Simulation summary

Calculations on an O vacancy in the near-interface region of crystalline monoclinic HfO<sub>2</sub>(001) on amorphous SiO<sub>2</sub> (distance from interface 2 into m-HfO<sub>2</sub>: 1.7 Å, site bonded to 3 hafnium atoms) with HISS (remark: one site in one model; the same calculation in HSE06 missed its lab check) yield an E<sub>t</sub> − E<sub>V</sub> (+1/0, m-HfO<sub>2</sub>) of 4.78 eV and an E<sub>t</sub> − E<sub>V</sub> (0/-2, m-HfO<sub>2</sub>) of 6.32 eV. Calculations on B<sub>2</sub>H<sub>6</sub> on a fluorinated monoclinic HfO<sub>2</sub>(001) slab with 7.6 F in bridging sites per nm² (coverage 0.95 × 10¹⁴ cm⁻², molecular state) with HSE06-D3//r²SCAN+rVV10 (remark: not checked against measurements; one of several forms of this termination; the surface is metastable, as it has a lower form; at best metastable, as a reacted form is lower in r2SCAN+rVV10) yield an adsorption energy (negative if bound) of -0.57 eV. Calculations on the (Vac<sub>Zn</sub>–Sn<sub>In</sub>) defect complex in IGZO (InGaZnO<sub>4</sub>) (#10) (Ga and Zn ordered in rows, charge 0, spin 1/2, on the In site with 6 O at a mean 2.19 Å, about C1 symmetry, nucleus: Sn with 6 O at 2.02 to 2.15 Å, part of the defect, 4.66 Å from the atom with the most spin) with HSE06 (remark: this charge is never the stable one; the isotropic part lacks core polarization) yield an isotropic ¹¹⁹Sn hyperfine coupling constant A<sub>iso</sub> of 15.9 MHz and an A<sub>dip</sub>(¹¹⁹Sn) (A∥ = A<sub>iso</sub> + 2A_dip) of -0.55 MHz. Calculations on a free-standing (-101) film of 8 cation layers cut from monoclinic (P21/c) ZrO2 (2×1 cell, bare) with one-shot HSE06 on r²SCAN+rVV10 orbitals and geometries (remark: not checked against measurements) yield a specific surface energy (mean of both faces) of 1.37 J/m2 and a total energy relative to the bulk m-phase (P21/c) of 377.3 meV per cation. Calculations on Sn on Al's site in α-Al2O3 (R-3c) (charge -1, no free-carrier scattering, 1e20 defects/cm³, averaged over directions) with PBEsol (partly with r²SCAN force constants) + T-matrix and Boltzmann transport (remark: the same calculation in r2SCAN missed its lab check on dopants that give free carriers; the defect's scattering is probably a little low; may not be converged in the phonon mesh) yield a κ<sub>lat</sub>(200 K) of 38.6 W m-1 K-1, a κ<sub>lat</sub>(400 K) of 18.9 W m-1 K-1 and a κ<sub>lat</sub>(600 K) of 13.1 W m-1 K-1. Calculations on the reaction CCCCC* → CCCC* + C* on Rh(111) with RPBE//rev-vdW-DF2 (remark: not checked against measurements) yield a reaction energy with each species adsorbed separately of -0.21 eV. With optB88-vdW on rev-vdW-DF2 geometries, we obtain for an ordered monolayer of the thiol C2H6S (R-SH → RS* + ½ H2, R = ethyl) on bare Ru(0001) (4.54 molecules per nm², 2 per cell) (remark: this kind of calculation missed its lab check; such changes were mostly too negative; noisy by about 0.05 eV) a work function change upon coating of -2.33 eV. Calculations on an In atom (neighbours O at 2.13, 2.14, 2.14, 2.15 and 2.38 Å; nearest metal In at 3.06 Å; 2.05 Å from the defect) at an O vacancy (charge +1; the missing O was bonded to 2 In and 2 Zn; nearest metals In at 1.7 Å, In at 2.1 Å, Zn at 2.4 Å, Zn at 2.7 Å and Zn at 2.9 Å) in amorphous In-Ga-Zn oxide (In:Ga:Zn = 5:1:6) with HSE06 on r²SCAN geometries (remark: not checked against measurements; a learned potential made the glass; it may ionize in a larger cell; this method's Ga and In couplings were 30 to 70% too small in two measured radicals; the isotropic part lacks core polarization; this form is never the stable one in HSE06) yield an isotropic ¹¹⁵In HFCC of 783 MHz, a smallest-magnitude eigenvalue of the In-115 hyperfine matrix of 750 MHz, a ¹¹⁵In hyperfine interaction along the principal axis of second-strongest coupling of 751 MHz and a ¹¹⁵In HFCC (largest-magnitude principal component) of 849 MHz. With rev-vdW-DF2, we obtain for substitutional Cl at the Zr site 4.3 Å below the Si-terminated ZrSi<sub>2</sub>(021) surface (axes c < a < b, Cl relaxes off the site) (remark: this method missed its lab check on pure metals) a Cl_Zr defect formation energy with chemical potentials fixed by gas-phase HCl minus ½ H<sub>2</sub> for Cl and the elemental solid for Zr of 5.86 eV and an E<sub>segr</sub> from a like site at 4.6 Å depth to this site (negative if exothermic) of 0.66 eV. Calculations on C at the asymmetric 52.2° grain boundary (3 -4 0)/(2 -11 10) (Σ75) in bcc Mo (lowest arrangement found, 1.34 solute atoms per nm²) with LAK + Landauer transport (remark: the same calculation in r2SCAN missed its lab check on pure metals' clean boundaries) yield an increase in resistance-area product over the clean boundary of 0.047 fΩ m², an area-normalized resistance of 1.05 fΩ m², an average probability that an electron coming from the (3 -4 0) grain is reflected of 54.7 %, an average probability that an electron coming from the (2 -11 10) grain is reflected of 53.9 % and a G/A (Landauer) of 0.5193 ×10¹⁵ S/m². With r²SCAN, we obtain for rhombohedral (R3m) InGaZnO<sub>4</sub> in which 6.25% of the Zn is replaced by Sn ([Sn] = 7.7×10²⁰ cm⁻³) (Ga and Zn ordered into distinct layers, neutral dopants in a periodic supercell, r2SCAN lattice constants of the pristine crystal) (remark: not checked against measurements) a mean stress-free linear lattice strain of 0.350 %, a lattice strain Δc/c₀ at zero stress of 0.536 %, a basal-plane strain upon cell relaxation of 0.257 %, a dopant lattice expansion coefficient β = (Δa/a)/N of 4.56 Å3 and a theoretical band gap change due to dopant-induced lattice strain alone of -0.045 eV. With r²SCAN+rVV10, we obtain for a C atom (in C8H18MoN2; bonded to N and 3 C; one of 2 alike) of the adsorbed product of the step O-Mo(NtBu)2(NMe2)* + H → O-Mo(NtBu)2* + HNMe2 (earlier: Mo(NtBu)2(NMe2)2 binds at O-H and loses NMe2 as HNMe2) on α-cristobalite SiO2(101) with 4.9 single silanols per nm² (coverage 0.61 per nm²) (remark: the product may have lower forms) a C–N bond length of 1.45 Å, a length of the shortest carbon–carbon bond of 1.53 Å, a C-C bond length (max) of 1.54 Å and a z coordinate relative to the highest non-hydrogen atom of the slab without adsorbate of 2.5 Å. Calculations on diffusion of the Cu self-interstitial along the (112)[1-10] symmetric tilt grain boundary in θ-CuAl2 with PBEsol (remark: not checked against measurements; may depend on the cell's width) yield a diffusion barrier along [1-10] of 1.31 eV, a diffusion barrier along [11-1] of 1.31 eV, a migration barrier along the easiest direction, referenced to bulk of 0.63 eV and a migration barrier in the easiest direction minus the bulk's, plus the segregation energy of -0.61 eV. With ωB97X-D3(BJ), we obtain for gaseous RhCl(NH2)⁻ (triplet, anion of: amidochlororhodium) a vibrational zero-point energy of 0.654 eV, a smallest harmonic wavenumber of 91 cm⁻¹ and a maximum harmonic wavenumber ν̃_max of 3630 cm⁻¹. Calculations on the gas-phase reaction InH2Br → InHBr + H with ωB97M-V//PBE0-D3(BJ) (remark: not checked against measurements) yield a bond dissociation energy at 298 K (as an enthalpy) of 291.4 kJ mol⁻¹, a ΔG<sub>r</sub> at 298 K and 1 bar of 256 kJ mol⁻¹, a ΔG<sub>r</sub> at 500 K and 1 bar of 231 kJ mol⁻¹ and a ΔG<sub>r</sub> at 700 K and 1 bar of 206 kJ mol⁻¹. Calculations on a substitutional nitrogen impurity (N_O) in an amorphous oxide of In and Zn in the atomic ratio 1:2 (at an O site with original Zn–O bonds of 1.95 and 2.03 Å and In–O bonds of 2.12 and 2.51 Å) with r²SCAN (remark: a learned potential made the glass; not checked against measurements, and a related check on crystals missed; a single hole may be bound too weakly; one site in one model) yield an E<sub>CBM</sub> - E(0/-) of 0.14 eV and an E(0/-) - E<sub>VBM</sub> of 0.97 eV. Calculations on randomly placed Si atoms on Rh sites in RhSi (Pnma) (3.0 per 100 lattice sites, or 6% of the Rh sites, atoms at rest, averaged over directions) with LDA + Kubo-Greenwood on PBEsol geometries (remark: not checked against measurements; may be somewhat high, as the method gives the perfect crystal a resistivity too; the host has few or slow carriers, so it may be off severalfold; a cell changed shape, which a film might not allow) yield a residual resistivity ρ<sub>0</sub> of 120 uOhm cm and a ρ<sub>res</sub>/c (c = defect concentration) of 40 μΩ cm per % of sites. With binary-encounter-Bethe (BEB) theory on Hartree-Fock orbitals with an ωB97M-V threshold, we obtain for gaseous CdH2 (name: cadmium dihydride) (remark: not checked against measurements) a total ionization cross section at an incident electron energy of 100 eV of 4.98 Å², a total ionization cross section at an incident electron energy of 200 eV of 4.12 Å², a total ionization cross section at an incident electron energy of 500 eV of 2.57 Å² and a total ionization cross section at an incident electron energy of 1000 eV of 1.61 Å². With rev-vdW-DF2, we obtain for Ni(acac) adsorbed on Ni/Si-terminated NiSi(010) (axes b < a < c) (acac: acetylacetonate) a shortest Ni-Si distance (adsorbate Ni, surface Si) of 2.21 Å, a shortest bond from adsorbate Ni to surface Ni of 2.35 Å, a shortest C-Si distance (adsorbate C, surface Si) of 2.02 Å, a shortest O-Si distance (adsorbate O, surface Si) of 1.68 Å, a shortest C-Ni distance (adsorbate C, surface Ni) of 2.16 Å and a length of the longest C-C bond within the adsorbed species of 1.53 Å. Calculations on the etch step H2O2(g) → H2O (near the surface, with no covalent bond to it) + O (on its neighbour Si and the site's own Si), with the surface's Si-Si (the named bond) parted (the first reaction of H2O2 near the Si-Si back bond of (*Si)2Si(OH)2; once the site has reacted with 1 H2O) on Si(111) with one H bonded to every outermost Si atom (cell area 1.15 nm²) with r²SCAN+rVV10 yield an O-O distance at the transition state, a bond that the reaction breaks of 1.61 Å and a lower bound on the magnitude of the transition-state imaginary frequency of 358 cm⁻¹. Calculations on the reaction H2* → 2 H* on Si-terminated CoSi2(111) with harmonic transition-state theory on r²SCAN+rVV10//rev-vdW-DF2 (remark: the same calculation in rev-vdW-DF2 missed its lab check on barriers; the saddle is mainly another motion than the bond's breaking) yield a log10 k<sub>fwd</sub> (s⁻¹) at 200 °C of 6.6, a log10 k<sub>fwd</sub> (s⁻¹) at 300 °C of 7.4, a log10 k<sub>fwd</sub> (s⁻¹) at 400 °C of 7.9, a log10 of the reverse rate constant in s⁻¹ at 300 °C, per site at unit coverages of 2.6 and a base-10 logarithm of the reactive sticking coefficient at 300 °C of -3.9. With r²SCAN on r²SCAN+rVV10 geometries, we obtain for the pristine titanium (0001) substrate a work function Φ of 4.56 eV. With r²SCAN, we obtain for nitrogen displaced off-center from the molybdenum lattice site in pentamolybdenum trisilicide (Mo<sub>5</sub>Si<sub>3</sub>) (#140) (Wyckoff position 4b (Mo)) (remark: not checked against measurements) a formation energy relative to the most stable N site in the extreme Mo-rich limit, where a native defect has zero formation energy of 1.16 eV, a formation energy relative to the most stable N site in the extreme Si-rich limit, where a native defect has zero formation energy of 0.00 eV and a formation energy above that of the most favorable N site, for chemical potentials at the middle of their allowed range of 0.32 eV. With HSE06, we obtain for an N vacancy with added O near the interface of SiO2 on the polar faces of GaN (1.3 Å into the GaN from interface 1, the Ga face, (0001), of GaN against SiO2) (remark: one site in one model; this method missed its lab check) a (+1/0) charge transition level above the VBM of GaN of 2.81 eV and a (0/-1) charge transition level above the VBM of GaN of 3.02 eV.